Relaxed structures from a DFT study of a Si vacancy near the interface of SiO2 on Si0.5Ge0.5(001) strained to Si

They can include metastable forms and reference structures, such as a clean host or a free molecule. Learned potentials proposed many of the starting structures, and made any amorphous part.

A periodic cell (Ge88H12O138Si177, charge -2), relaxed in HSE06:
415
Lattice="10.8886 10.8886 0 -10.8886 10.8886 0 0.5626 0.159 30.5215" pbc="T T T"
O -8.023 8.161 0.139
O 2.862 8.161 0.148
O -2.521 2.675 0.276
O -2.515 13.557 0.268
Si 1.695 7.085 0.606
Si -6.95 9.318 0.633
Si 3.938 9.315 0.64
Si -6.474 15.041 0.648
Si 4.407 15.048 0.628
Si 1.701 17.969 0.595
Si -9.56 12.109 0.7
Si 1.325 12.109 0.715
Si -3.377 7.34 0.784
Si -1.74 9.104 0.755
Si -3.6 12.422 0.773
Si 7.283 12.431 0.786
Si -3.375 18.233 0.779
Si -1.738 20.001 0.752
Si -1.452 3.785 0.867
Si -1.442 14.666 0.853
Si 2.815 5.401 1.88
Ge -5.263 8.223 1.948
Ge 5.625 8.219 1.949
Si 2.82 16.294 1.878
Si -2.578 5.492 2.032
Ge 0.136 8.226 1.98
Si -8.079 10.866 2.014
Si 2.809 10.863 2.021
Si -2.572 16.379 2.016
Ge 0.139 19.114 1.968
Si -2.596 10.818 2.126
Si 8.29 10.82 2.13
Ge -5.17 13.669 2.058
Ge 5.708 13.68 2.053
Ge 0.114 2.618 2.167
Ge 0.12 13.516 2.175
Ge -6.676 6.77 3.322
Ge 4.211 6.765 3.322
Si 1.544 4.071 3.386
Ge -1.171 6.79 3.45
Si -9.396 9.542 3.434
Si 1.491 9.54 3.443
Ge -6.675 12.27 3.371
Ge 4.212 12.273 3.369
Si 1.548 14.968 3.388
Ge -1.171 17.678 3.44
Si -3.88 4.15 3.482
Si -4.001 9.55 3.483
Si 6.885 9.547 3.482
Si -3.871 15.036 3.477
Ge -1.256 12.155 3.567
Ge 9.629 12.157 3.57
Ge 0.187 5.383 4.85
Si -8.014 8.172 4.757
Si -2.58 8.193 4.807
Si 2.876 8.168 4.761
Si -8.003 13.65 4.801
Si 2.885 13.651 4.799
Ge -5.325 16.319 4.838
Ge 0.186 16.277 4.847
Ge 5.56 16.324 4.843
Si -2.583 19.078 4.802
Si -2.573 2.761 4.863
Ge 0.15 10.802 4.937
Ge -5.349 10.893 4.87
Ge 5.539 10.894 4.868
Si -2.568 13.648 4.862
Ge 0.152 21.691 4.932
Ge -3.908 6.821 6.233
Ge 1.577 6.796 6.227
Si -6.73 9.512 6.217
Si 4.162 9.51 6.217
Ge -9.336 12.261 6.234
Ge 1.553 12.261 6.231
Si -6.692 14.972 6.24
Si -1.219 14.954 6.25
Si 4.194 14.973 6.238
Ge -3.908 17.704 6.232
Ge 1.573 17.692 6.223
Si -1.219 4.065 6.252
Si -1.273 9.482 6.285
Ge -3.923 12.272 6.256
Ge 6.966 12.27 6.256
Si -1.275 20.372 6.273
Si -2.574 5.404 7.622
Ge -5.317 8.21 7.635
Ge 0.156 8.156 7.649
Ge 5.579 8.212 7.634
Si -8.04 10.846 7.636
Si 2.852 10.847 7.632
Si -2.57 16.292 7.623
Ge 0.143 19.046 7.639
Ge 0.154 2.736 7.667
Si 2.885 5.417 7.662
Si -2.599 10.857 7.659
Si 8.296 10.857 7.654
Ge 0.157 13.624 7.66
Ge -5.301 13.661 7.659
Ge 5.581 13.655 7.654
Si 2.876 16.302 7.653
Ge -1.233 6.758 9.045
Si 1.533 9.512 9.047
Ge -6.703 12.246 9.02
Ge 4.186 12.239 9.021
Si 1.543 14.96 9.048
Si 6.991 14.977 9.043
Ge -1.239 17.655 9.045
Si 1.511 20.406 9.036
Si 1.552 4.07 9.053
Ge 4.219 6.81 9.073
Si -3.948 9.54 9.062
Si 6.958 9.535 9.057
Ge -1.254 12.238 9.066
Ge 9.636 12.234 9.072
Si -3.892 14.982 9.054
Ge 4.202 17.7 9.065
Si -2.6 8.155 10.402
Si 8.3 8.166 10.415
Ge 5.564 10.888 10.45
Si 2.875 13.62 10.44
Ge 0.16 5.374 10.467
Si 2.886 8.219 10.476
Ge 0.139 10.826 10.457
Ge -5.342 10.892 10.467
Si -8 13.629 10.454
Si 8.292 13.641 10.468
Si -2.571 13.653 10.475
Ge -5.244 16.327 10.477
Ge 0.156 16.266 10.456
Ge 5.607 16.296 10.457
Si 2.837 19.085 10.455
Ge 0.133 21.71 10.47
Ge 1.561 6.783 11.848
Si -1.291 9.471 11.806
Si 9.606 9.474 11.83
Ge -9.326 12.222 11.84
Ge 1.555 12.218 11.839
Si -6.642 14.968 11.837
Si 4.213 14.954 11.842
Si -1.231 4.049 11.877
Ge -3.89 6.794 11.873
Si -6.753 9.569 11.856
Si 4.23 9.553 11.894
Ge -3.957 12.297 11.872
Ge 6.927 12.28 11.878
Si -1.236 14.977 11.89
Ge -3.852 17.697 11.914
Ge 1.522 17.677 11.861
Si 2.967 5.435 13.236
Ge 0.064 8.104 13.208
Ge -5.33 8.233 13.185
Si -2.66 10.794 13.167
Si 8.195 10.773 13.18
Ge 0.177 13.606 13.232
Si 2.902 16.283 13.236
Ge 0.008 18.938 13.248
Ge 0.169 2.686 13.251
Si -2.561 5.381 13.285
Ge 5.715 8.312 13.292
Si -8.069 10.861 13.342
Si 2.862 10.867 13.3
Ge 5.527 13.66 13.348
Si -2.446 16.377 13.344
Ge -5.287 13.72 13.357
Si 1.464 9.43 14.548
Ge -1.285 12.14 14.49
Ge 9.607 12.084 14.505
Si 1.605 4.077 14.556
Ge 4.322 6.877 14.618
Si -3.986 9.527 14.643
Si 1.575 14.95 14.63
Ge 4.232 17.738 14.611
Si 1.372 20.329 14.582
Ge -1.257 6.749 14.746
Ge -6.68 12.275 14.738
Si 6.992 14.992 14.721
Si -3.832 15.094 14.729
Si 7.173 9.443 14.842
Ge 4.129 12.267 14.802
Ge -1.464 17.912 14.951
Si 0.042 10.713 15.841
Si 10.572 10.399 15.905
Si 8.308 13.458 15.93
Si -2.517 13.558 15.945
Ge 0.235 5.312 16.034
Si 2.8 8.137 15.958
Ge 0.183 16.314 15.956
Si 2.757 19.045 15.958
Si 3.01 2.954 16.078
Ge -5.093 5.696 16.085
Si -2.648 8.213 16.056
Ge 5.578 10.817 16.055
Ge 5.925 5.836 16.158
Ge -5.274 10.881 16.155
Si 2.993 13.871 16.187
O 1.059 11.758 16.578
O 0.459 0.325 17.107
Si -0.845 3.513 17.139
Si 8.807 9.252 17.169
Si -0.795 14.53 17.18
O 2.185 2.268 17.34
Si 4.244 4.599 17.282
Si 1.805 6.527 17.338
Si -6.92 9.586 17.328
Si 3.977 9.581 17.339
Si -1.47 9.736 17.328
Si 4.215 15.466 17.326
Si 1.791 17.402 17.332
Si 7.212 11.94 17.368
Si -3.569 12.059 17.396
Si 0.66 1.814 17.684
Si 0.783 12.907 17.687
O 2.286 13.53 17.685
Ge -3.966 7.155 17.753
Ge 7.136 7.434 17.782
O 8.193 10.696 17.807
O 3.032 5.566 17.854
O -2.481 10.919 17.88
O 3.058 16.498 17.879
H 3.043 10.529 18.008
H -7.814 10.552 18.021
O -1.082 19.629 18.437
H -1.23 3.963 18.491
H -1.265 14.905 18.527
O -0.906 8.924 18.643
O -5.935 14.76 18.554
O 5.022 14.823 18.59
O 1.062 18.035 18.645
O 1.085 7.155 18.659
O 6.812 12.847 18.681
O -4.065 12.894 18.715
Si -5.56 8.546 18.871
Si 5.349 8.568 18.9
O 0.312 12.136 19.035
O 0.445 1.658 19.269
Si 6.325 14.239 19.336
Si -4.611 14.286 19.338
Si -0.338 18.49 19.301
O -3.346 4.434 19.401
O -1.304 6.384 19.444
Si -0.262 7.636 19.391
O -3.444 15.409 19.368
O -1.292 17.18 19.488
Si -2.883 5.987 19.618
Si -2.905 16.938 19.638
O -4.957 9.836 19.721
O 5.861 9.885 19.767
O -6.128 7.529 20.039
O 4.739 7.543 20.05
Si 0.037 12.132 20.613
Si -0.01 1.334 20.752
O 5.845 13.947 20.841
O -5.113 14.013 20.84
O 0.071 19.08 20.759
O 0.162 8.124 20.876
O -1.548 12.07 21
O 9.266 12.097 21.001
O -3.142 6.298 21.211
Si -5.244 10.403 21.211
O -10.264 10.792 21.19
O 0.699 10.768 21.207
O 0.674 13.484 21.192
Si 5.578 10.417 21.261
O -6.234 11.671 21.282
O 4.576 11.678 21.342
O -3.126 17.186 21.254
O 3.191 2.91 21.541
O 3.261 13.905 21.504
O 0.533 2.565 21.618
Si -6.31 7.673 21.64
Si 4.561 7.668 21.651
Si -6.206 13.228 21.719
Si 4.702 13.242 21.723
Si 0.049 9.421 21.827
O -3.841 10.885 21.831
Si -0.036 20.322 21.765
O 6.973 10.92 21.887
O 1.575 15.863 21.928
O 3.046 7.228 22.015
O 3.059 18.151 22.003
O 1.584 4.922 22.065
O -5.948 9.202 22.051
O 4.889 9.199 22.089
O -1.531 9.69 22.086
O 9.279 9.705 22.064
Si -2.284 11.12 22.093
Si 8.541 11.141 22.097
Si 1.783 14.245 22.067
Si 1.792 3.308 22.264
O -5.337 6.695 22.478
O 5.545 6.7 22.484
Si -3.845 6.113 22.657
Si -3.855 17.005 22.678
Si 2.333 16.97 22.827
Si 2.355 6.068 22.895
O -3.891 4.562 23.135
O -3.907 15.449 23.149
O 0.785 9.146 23.23
O -5.685 13.428 23.244
O 0.711 20.005 23.157
O 5.208 13.443 23.252
O -2.126 11.79 23.549
O 8.742 11.805 23.554
O 1.549 13.71 23.572
O 3.474 16.14 23.621
O 3.522 5.268 23.678
O 1.748 2.81 23.793
O -3.118 6.956 23.841
O 1.352 17.602 23.936
O -3.15 17.844 23.879
O 1.39 6.725 24.006
Si -4.68 14.376 24.084
Si 6.213 14.394 24.084
H 1.996 14.135 24.307
Si 0.661 18.986 24.394
H 2.204 3.296 24.483
Si 0.689 8.105 24.451
O -0.839 7.787 24.79
O -0.847 18.656 24.799
O -3.665 13.424 24.901
O 7.218 13.449 24.921
Si -2.777 12.08 24.985
Si 8.112 12.104 24.994
Si 3.932 16.005 25.148
Si 3.98 5.127 25.204
Si -2.276 7.228 25.192
O -5.523 15.204 25.195
O 5.348 15.244 25.16
Si -2.287 18.117 25.213
O -3.685 10.802 25.438
O 7.214 10.826 25.468
O 1.39 8.728 25.747
O 1.402 19.628 25.662
O 2.759 15.103 25.821
O 4.068 17.458 25.82
O 2.792 4.259 25.893
O 4.138 6.58 25.861
O -2.119 5.829 26.01
O -1.552 12.341 26.007
O 9.352 12.371 25.998
O -2.138 16.719 26.034
O -2.943 8.357 26.155
O 7.959 8.372 26.177
O -5.452 8.838 26.224
O 5.453 8.865 26.262
Si -4.003 9.553 26.425
Si 6.906 9.573 26.45
H 2.885 10.644 26.436
H -8.026 10.656 26.407
O 0.792 2.708 26.704
O 0.786 13.563 26.672
Si -6.351 7.667 26.91
Si -8.743 9.472 26.891
Si 2.171 9.47 26.947
Si 4.577 7.683 26.954
Si -0.711 2.253 27.142
Si -0.714 13.122 27.137
Si 2.06 14.448 27.119
Si 2.067 3.579 27.165
O -1.51 3.628 27.49
Si -1.888 5.209 27.486
O -7.668 8.399 27.506
O 3.249 8.395 27.549
O -1.501 14.505 27.482
Si -1.886 16.085 27.499
O 3.163 13.514 27.833
O -3.968 10.174 27.928
O -7.725 13.517 27.866
O -5.563 15.071 27.944
O 5.334 15.051 27.92
O -5.496 6.846 28.026
O 6.946 10.185 27.955
O 1.059 20.831 28
O 5.436 6.866 28.07
O 1.104 9.957 28.064
O 1.645 15.645 28.106
O 1.653 4.77 28.156
O -0.669 6.042 28.185
O -0.666 16.919 28.194
O -3.265 5.402 28.305
O -5.464 12.366 28.275
O 5.413 12.356 28.279
O -3.252 16.261 28.339
O -0.534 12.064 28.357
O 10.349 12.072 28.355
Si -6.276 13.735 28.541
Si 4.604 13.731 28.526
Si -4.831 16.361 28.623
Si 6.042 16.358 28.591
Si 11.029 10.764 29.048
Si -4.707 11.127 29.008
Si 6.181 11.13 29.022
Si 0.592 5.548 29.084
Si 0.137 10.765 29.076
Si 0.608 16.415 29.068
O -0.964 9.744 29.695
O 9.931 9.757 29.696
O 1.413 6.736 29.803
O -5.777 10.228 29.828
O 5.111 10.224 29.834
O 1.438 17.597 29.79
H -3.1 7.249 29.877
H -3.102 18.152 29.871
O -3.616 11.795 29.984
O 7.26 11.811 30
O -0.004 4.506 30.146
O -6.438 14.046 30.119
O 4.428 14.058 30.1
O 0.023 15.367 30.133
H 2.499 13.143 30.242
O -5.09 16.277 30.225
O 5.787 16.28 30.195
H 2.502 2.29 30.259
O -9.885 11.224 30.326
O 0.951 11.232 30.382
